Calculations on BaMo2O3(PO4)(P2O7) [Cc] with r2SCAN+U yield a mean Bader basin volume V_Bader of Ba of 25.2 Å3, a mean Bader basin volume V_Bader of Mo of 9.2 Å3, a mean Bader basin volume V_Bader of P of 2.8 Å3 and a mean Bader basin volume V_Bader of O of 15.7 Å3.

With r2SCAN, we obtain for Rh2PtSn [#123] a mean Bader basin volume V_Bader of Rh of 15.2 Å3, a mean Bader basin volume V_Bader of Pt of 17.6 Å3 and a mean Bader basin volume V_Bader of Sn of 13.8 Å3.

With r2SCAN, we obtain for CsRb2Au3 [#123] a mean Bader basin volume V_Bader of Cs of 35.4 Å3, a mean Bader basin volume V_Bader of Rb of 27.1 Å3 and a mean Bader basin volume V_Bader of Au of 41.8 Å3.

Calculations on Sc2MgAu3 [#164] with r2SCAN yield a mean Bader basin volume V_Bader of Sc of 10.8 Å3, a mean Bader basin volume V_Bader of Mg of 6.0 Å3 and a mean Bader basin volume V_Bader of Au of 28.3 Å3.

Calculations on ScRh6P4 [#174] with r2SCAN yield a mean Bader basin volume V_Bader of Sc of 10.5 Å3, a mean Bader basin volume V_Bader of Rh of 15.0 Å3 and a mean Bader basin volume V_Bader of P of 13.4 Å3.

With r2SCAN, we obtain for CaRu2B2 [#139] a mean Bader basin volume V_Bader of Ca of 14.1 Å3, a mean Bader basin volume V_Bader of Ru of 19.7 Å3 and a mean Bader basin volume V_Bader of B of 12.0 Å3.

With r2SCAN+rVV10, we obtain for C8H8Br2O6 [#14] a mean Bader basin volume V_Bader of C of 8.6 Å3, a mean Bader basin volume V_Bader of H of 2.6 Å3, a mean Bader basin volume V_Bader of O of 17.1 Å3 and a mean Bader basin volume V_Bader of Br of 31.8 Å3.

Calculations on Ti3Ta3Pt2 [#155] with r2SCAN yield a mean Bader basin volume V_Bader of Ti of 10.4 Å3, a mean Bader basin volume V_Bader of Ta of 17.0 Å3 and a mean Bader basin volume V_Bader of Pt of 24.8 Å3.

With r2SCAN, we obtain for La2SF4 [#166] a mean Bader basin volume V_Bader of La of 18.0 Å3, a mean Bader basin volume V_Bader of S of 29.1 Å3 and a mean Bader basin volume V_Bader of F of 12.1 Å3.

Calculations on CsCu2TcI8 [#12] with r2SCAN+U+rVV10 yield a mean Bader basin volume V_Bader of Cs of 41.8 Å3, a mean Bader basin volume V_Bader of Cu of 16.3 Å3, a mean Bader basin volume V_Bader of Tc of 16.1 Å3 and a mean Bader basin volume V_Bader of I of 42.6 Å3.

With r2SCAN, we obtain for ScNi2Cu4 [#139] a mean Bader basin volume V_Bader of Sc of 10.5 Å3, a mean Bader basin volume V_Bader of Ni of 12.2 Å3 and a mean Bader basin volume V_Bader of Cu of 13.2 Å3.

With r2SCAN, we obtain for LiThAsO [#129] a mean Bader basin volume V_Bader of Li of 3.5 Å3, a mean Bader basin volume V_Bader of Th of 19.6 Å3, a mean Bader basin volume V_Bader of As of 35.6 Å3 and a mean Bader basin volume V_Bader of O of 11.9 Å3.

With r2SCAN, we obtain for LaAg7Zn5 [Imm2] a mean Bader basin volume V_Bader of La of 21.9 Å3, a mean Bader basin volume V_Bader of Ag of 19.0 Å3 and a mean Bader basin volume V_Bader of Zn of 14.5 Å3.

Calculations on V12P7 [#174] with r2SCAN yield a mean Bader basin volume V_Bader of V of 10.1 Å3 and a mean Bader basin volume V_Bader of P of 16.9 Å3.

Calculations on LaSnSb2 [#123] with r2SCAN+rVV10 yield a mean Bader basin volume V_Bader of La of 22.4 Å3, a mean Bader basin volume V_Bader of Sn of 27.2 Å3 and a mean Bader basin volume V_Bader of Sb of 30.9 Å3.

Calculations on Ti8S3 [C2/m] with r2SCAN yield a mean Bader basin volume V_Bader of Ti of 13.7 Å3 and a mean Bader basin volume V_Bader of S of 19.1 Å3.